Calculated properties

We ran r2SCAN on Hf2Rh5AlB2 in P4/mbm and found that its n(B 2p) per atom summed over filled states is 2.5 and its normalized first moment of the occupied B 2p projected density of states about EF is -5.02 eV. We ran r²SCAN+U+rVV10 on Al2MnI6Br2 in C2/m and found that its n(Mn 3d) per atom summed over filled states is 5.3, its VBM-referenced center of mass of the occupied Mn 3d partial DOS is -3.84 eV, its n(Al 3p) per atom summed over filled states is 1.7, its n(I 5p) per atom summed over filled states is 5.3, its VBM-referenced center of mass of the occupied I 5p partial DOS is -1.76 eV and its n(Br 4p) per atom summed over filled states is 5.4. When Np2CsF8 in C2/m is calculated with r²SCAN+U, the n(Cs 5p) per atom summed over filled states is 5.9, the normalized first moment of the occupied Cs 5p projected density of states about EF is -7.62 eV, the n(Np 6d) per atom summed over filled states is 1.0, the normalized first moment of the occupied Np 6d projected density of states about EF is -6.27 eV, the n(Np 5f) per atom summed over filled states is 3.8 and the normalized first moment of the occupied Np 5f projected density of states about EF is -1.39 eV. We ran r2SCAN on Pt7ZrCa2P3 in I-4m2 and found that its n(Zr 4d) per atom summed over filled states is 2.9, its normalized first moment of the occupied Zr 4d projected density of states about EF is -4.18 eV, its n(Pt 5d) per atom summed over filled states is 8.9, its normalized first moment of the occupied Pt 5d projected density of states about EF is -4.13 eV, its n(P 3p) per atom summed over filled states is 3.9 and its normalized first moment of the occupied P 3p projected density of states about EF is -4.94 eV. We ran r2SCAN on GaInCr4N2 in P-6m2 and found that its n(Cr 3d) per atom summed over filled states is 4.8, its normalized first moment of the occupied Cr 3d projected density of states about EF is -2.71 eV, its n(In 5s) per atom summed over filled states is 1.0, its normalized first moment of the occupied In 5s projected density of states about EF is -6.75 eV, its n(In 5p) per atom summed over filled states is 2.3 and its normalized first moment of the occupied In 5p projected density of states about EF is -4.21 eV. We ran r2SCAN on Zn2Pt2ZrMg in P-3m1 and found that its n(Zr 4d) per atom summed over filled states is 3.2, its normalized first moment of the occupied Zr 4d projected density of states about EF is -2.68 eV, its n(Pt 5d) per atom summed over filled states is 9.2, its normalized first moment of the occupied Pt 5d projected density of states about EF is -3.53 eV, its n(Zn 3d) per atom summed over filled states is 10 and its normalized first moment of the occupied Zn 3d projected density of states about EF is -7.39 eV. When ThCe2Na3S6 in C2/m is calculated with r2SCAN, the n(Ce 5d) per atom summed over filled states is 1.8, the n(Ce 4f) per atom summed over filled states is 1.3, the normalized first moment of the occupied Ce 4f projected density of states about EF is -0.95 eV, the n(Th 6d) per atom summed over filled states is 2.3, the n(Th 5f) per atom summed over filled states is 0.6 and the normalized first moment of the occupied Th 5f projected density of states about EF is -3.75 eV. When ordered Ba0.5Sr0.5Te2 in P4/nbm is calculated with r²SCAN+rVV10, the n(Ba 5p) per atom summed over filled states is 6.0, the VBM-referenced center of mass of the occupied Ba 5p partial DOS is -13.74 eV, the n(Te 5s) per atom summed over filled states is 1.9, the VBM-referenced center of mass of the occupied Te 5s partial DOS is -11.16 eV, the n(Te 5p) per atom summed over filled states is 4.7 and the VBM-referenced center of mass of the occupied Te 5p partial DOS is -2.69 eV. We ran r²SCAN+U on NiAg2TlF8 in P2/m and found that its n(Tl 6s) per atom summed over filled states is 0.7, its VBM-referenced center of mass of the occupied Tl 6s partial DOS is -6.89 eV, its n(Tl 6p) per atom summed over filled states is 0.5, its VBM-referenced center of mass of the occupied Tl 6p partial DOS is -4.95 eV, its n(Ag 4d) per atom summed over filled states is 9.6 and its VBM-referenced center of mass of the occupied Ag 4d partial DOS is -1.97 eV. We ran r2SCAN on GaHf in Pbcm and found that its n(Hf 5d) per atom summed over filled states is 3.0, its normalized first moment of the occupied Hf 5d projected density of states about EF is -2.05 eV, its n(Ga 4s) per atom summed over filled states is 1.0, its normalized first moment of the occupied Ga 4s projected density of states about EF is -6.74 eV, its n(Ga 4p) per atom summed over filled states is 2.3 and its normalized first moment of the occupied Ga 4p projected density of states about EF is -2.88 eV. When Zn2Sc in Imma is calculated with r2SCAN, the n(Sc 3d) per atom summed over filled states is 2.2, the normalized first moment of the occupied Sc 3d projected density of states about EF is -1.63 eV, the n(Zn 3d) per atom summed over filled states is 9.9 and the normalized first moment of the occupied Zn 3d projected density of states about EF is -7.34 eV. We ran r2SCAN on Rh2SnGe in Pmmn and found that its n(Rh 4d) per atom summed over filled states is 8.4, its normalized first moment of the occupied Rh 4d projected density of states about EF is -2.83 eV, its n(Sn 5s) per atom summed over filled states is 1.4, its normalized first moment of the occupied Sn 5s projected density of states about EF is -7.69 eV, its n(Sn 5p) per atom summed over filled states is 2.4 and its normalized first moment of the occupied Sn 5p projected density of states about EF is -3.39 eV. We ran r²SCAN+rVV10 on CeKSeS in R3m and found that its n(K 3p) per atom summed over filled states is 6.0, its VBM-referenced center of mass of the occupied K 3p partial DOS is -14.71 eV, its n(Ce 5d) per atom summed over filled states is 1.7, its n(Ce 4f) per atom summed over filled states is 1.2, its VBM-referenced center of mass of the occupied Ce 4f partial DOS is -0.30 eV and its n(Se 4p) per atom summed over filled states is 4.8. We ran r²SCAN+rVV10 on C10H24AlNO in P-1 and found that its n(C 2p) per atom summed over filled states is 3.2, its VBM-referenced center of mass of the occupied C 2p partial DOS is -4.70 eV, its n(O 2p) per atom summed over filled states is 4.7 and its VBM-referenced center of mass of the occupied O 2p partial DOS is -5.23 eV. We ran r2SCAN on Ta4NiPt in P4/mcc and found that its n(Ta 5d) per atom summed over filled states is 4.0, its normalized first moment of the occupied Ta 5d projected density of states about EF is -2.21 eV, its n(Ni 3d) per atom summed over filled states is 8.7, its normalized first moment of the occupied Ni 3d projected density of states about EF is -2.98 eV, its n(Pt 5d) per atom summed over filled states is 8.7 and its normalized first moment of the occupied Pt 5d projected density of states about EF is -4.88 eV. We ran r2SCAN on V12ZnGa3 in Pmmm and found that its n(V 3d) per atom summed over filled states is 4.0, its normalized first moment of the occupied V 3d projected density of states about EF is -1.51 eV, its n(Zn 3d) per atom summed over filled states is 9.9, its normalized first moment of the occupied Zn 3d projected density of states about EF is -7.32 eV, its n(Ga 4s) per atom summed over filled states is 1.2 and its normalized first moment of the occupied Ga 4s projected density of states about EF is -7.34 eV. When HgTl2Cl2 in Cmcm is calculated with r²SCAN+rVV10, the n(Tl 6s) per atom summed over filled states is 1.9, the VBM-referenced center of mass of the occupied Tl 6s partial DOS is -4.65 eV, the n(Tl 6p) per atom summed over filled states is 0.9, the n(Hg 5d) per atom summed over filled states is 10, the VBM-referenced center of mass of the occupied Hg 5d partial DOS is -6.01 eV and the n(Cl 3p) per atom summed over filled states is 5.4. When FeBeF5 in Pnma is calculated with r²SCAN+U, the n(Fe 3d) per atom summed over filled states is 5.5, the VBM-referenced center of mass of the occupied Fe 3d partial DOS is -4.58 eV, the n(F 2p) per atom summed over filled states is 5.7 and the VBM-referenced center of mass of the occupied F 2p partial DOS is -1.75 eV. When TaGd3O7 in Pnma is calculated with r2SCAN, the n(O 2p) per atom summed over filled states is 4.9 and the VBM-referenced center of mass of the occupied O 2p partial DOS is -2.13 eV. We ran r2SCAN on ZnAuAgZr in F-43m and found that its n(Zn 3d) per atom summed over filled states is 9.9 and its normalized first moment of the occupied Zn 3d projected density of states about EF is -7.49 eV. We ran r2SCAN on Ca8Mg2Ni in C2/m and found that its n(Ni 3d) per atom summed over filled states is 9.2 and its normalized first moment of the occupied Ni 3d projected density of states about EF is -1.44 eV. When CuC5NH3I4 in P-1 is calculated with r²SCAN+rVV10, the n(H 1s) per atom summed over filled states is 0.6, the VBM-referenced center of mass of the occupied H 1s partial DOS is -7.17 eV, the n(I 5p) per atom summed over filled states is 5.0 and the VBM-referenced center of mass of the occupied I 5p partial DOS is -2.74 eV. When Al4InPd3La2 in P-4m2 is calculated with r2SCAN, the n(In 5s) per atom summed over filled states is 1.0, the normalized first moment of the occupied In 5s projected density of states about EF is -6.36 eV, the n(In 5p) per atom summed over filled states is 2.2, the normalized first moment of the occupied In 5p projected density of states about EF is -3.04 eV, the n(Al 3p) per atom summed over filled states is 2.1 and the normalized first moment of the occupied Al 3p projected density of states about EF is -2.53 eV. We ran r²SCAN+rVV10 on BiGaLa4O in Cmcm and found that its n(La 5d) per atom summed over filled states is 1.9, its normalized first moment of the occupied La 5d projected density of states about EF is -1.97 eV, its n(La 4f) per atom summed over filled states is 0.2, its normalized first moment of the occupied La 4f projected density of states about EF is -2.12 eV, its n(Ga 4s) per atom summed over filled states is 1.3 and its normalized first moment of the occupied Ga 4s projected density of states about EF is -5.69 eV.